The Si-Cd pair (Si_{Ga}–Cd_{Ga}) in gallium nitride (charge 0, C1 symmetry, local vibrational mode: the 7th highest of 10 found about its light atoms, mostly of atoms other than the defect's Si, in a phonon gap) was studied in DFT-r2SCAN (remark: the defect has a further local mode, which wasn't calculated), where its mode kinetic energy fraction on N at 1.73 Å from the defect's Si equals 0.55, its kinetic energy distribution (KED) fraction for the more strongly contributing of 2 N atoms located 1.78 Å from the defect Si equals 0.11, its fractional contribution to the mode's kinetic energy from the smaller contributor of 2 nitrogen atoms 1.78 Å from the defect's silicon equals 0.10, its mode KE fraction on one nearby N equals 0.05 and its mode kinetic energy fraction on N at 1.79 Å from the defect's Si equals 0.05.
Within DFT-r2SCAN, Mg on In's site next to N on O's site in bixbyite In2O3 [Ia-3] (charge +1, C1 symmetry, local vibrational mode: the 2nd highest of 2, in a phonon gap) (remark: may lie within the host's longitudinal optical band) is found to have a mode kinetic energy fraction on O at 1.38 Å from the defect's N of 0.19, a mode kinetic energy fraction on the defect Mg of 0.15, a mode KE fraction on one nearby In of 0.07, a mode kinetic energy fraction on O at 2.01 Å from the defect's Mg of 0.07 and a mode kinetic energy fraction on In at 2.29 Å from the defect's N of 0.04.
Within DFT-r2SCAN, Ge on Al's site next to Si on Al's site in α-Al2O3 [R-3c] (charge -2, C3 symmetry, local vibrational mode: the 2nd highest of 2) (remark: may lie within the host's longitudinal optical band) is found to have a highest single-atom kinetic energy fraction of the mode among 3 O neighbors at 1.63 Å from the defect Si atom of 0.22, a fractional contribution to the mode's kinetic energy from the 2nd largest contributor of 3 oxygen atoms 1.63 Å from the defect's silicon of 0.21, a proportion of the vibrational mode's kinetic energy carried by an O neighbour 1.63 Å away from the Si of the defect (3rd greatest share of 3 such neighbours) of 0.21 and a mode kinetic energy fraction on the defect Si of 0.11.
C on Si's site next to vanadium (V, which isn't a vacancy) on Si's site in 4H-SiC [P63mc] (4H polytype, charge +1, Cs symmetry, local vibrational mode: the 5th highest of 6 found about its light atoms, mostly of atoms other than the defect's C, in a phonon gap) was studied in DFT-r2SCAN (remark: the defect has a further local mode, which wasn't calculated), where its mode KE fraction on C at 1.67 Å from the defect C (maximum over 2 such atoms) equals 0.38, its fraction of the mode's kinetic energy on one C atom 1.68 Å from the defect C atom equals 0.24, its E_kin(atom)/E_kin(mode) for C at 1.67 Å from the defect C (smaller ratio of 2 such atoms) equals 0.10 and its fraction of the mode's kinetic energy on one C atom 1.66 Å from the defect C atom equals 0.02.
The H-Ti pair (Hᵢ–Ti_{Hf}) in ordered Hf₀.₅Zr₀.₅O₂ [Pc] (polar orthorhombic phase, Hf and Zr in alternate (001) planes, charge 0, C1 symmetry, local vibrational mode: the highest of 3, mainly a stretch of O-H) was studied in DFT-r2SCAN, where its mode kinetic energy fraction on the defect H equals 0.94 and its mode kinetic energy fraction on O at 0.97 Å from the defect's H equals 0.06.
Within DFT-r2SCAN, the Li-Ag pair (Liᵢ–Ag_{Zn}) in zinc oxide (charge 0, Cs symmetry, local vibrational mode: the 6th highest of 6, mostly of atoms other than the defect's Li, in a phonon gap) is found to have a mode kinetic energy fraction on O at 1.82 Å from the defect's Li of 0.41, a modal KE fraction (nearby O, higher value of 2) of 0.18, a normalised kinetic energy distribution (KED) weight of the O atom contributing less to the mode out of 2 nearby of 0.08, a fractional contribution to the mode kinetic energy from a Zn neighbour 2.49 Å away from the Li of the defect of 0.06, a fractional contribution to the mode kinetic energy from a Zn neighbour 2.43 Å away from the Li of the defect of 0.06 and a mode kinetic energy fraction on the defect Li of 0.03.
Within DFT-r2SCAN, the S-Li pair (S_{O}–Li_{Ga}) in monoclinic gallium oxide (charge +2, at a 6-fold site of Ga and a 4-fold site of O, C1 but nearly Cs symmetry, local vibrational mode: the highest of 2) is found to have a kinetic energy distribution (KED) fraction for the more strongly contributing of 2 O atoms located 1.59 Å from the defect S of 0.36, a fractional contribution to the mode's kinetic energy from the smaller contributor of 2 oxygen atoms 1.59 Å from the defect's sulfur of 0.30 and a mode kinetic energy fraction on the defect S of 0.24.
The Ge-Al pair (Ge_{Y}–Al_{Y}) in cubic yttrium oxide (charge -1, C1 symmetry, local vibrational mode: the 3rd highest of 3 found about its light atoms, mostly of atoms other than the defect's Al) was studied in DFT-r2SCAN (remark: may lie within the host's longitudinal optical band), where its mode kinetic energy fraction on O at 1.84 Å from the defect's Al equals 0.18, its modal KE fraction (nearby O, higher value of 2) equals 0.16, its normalised kinetic energy distribution (KED) weight of the O atom contributing less to the mode out of 2 nearby equals 0.10, its mode kinetic energy fraction on the defect Al equals 0.08 and its mode kinetic energy fraction on O at 1.80 Å from the defect's Al equals 0.06.
The vacancy-Si pair (V_{In}–Si_{In}) in indium phosphide (charge -1, C1 symmetry, local vibrational mode: the 4th highest of 7, mostly of atoms other than the defect's Si, in a phonon gap) was studied in DFT-r2SCAN, where its greater of the fractional contributions to the mode kinetic energy from the 2 P neighbours 2.34 Å away from the Si of the defect equals 0.38, its fractional contribution to the mode kinetic energy from a P neighbour 2.32 Å away from the Si of the defect equals 0.23 and its lesser of the fractional contributions to the mode kinetic energy from the 2 P neighbours 2.34 Å away from the Si of the defect equals 0.19.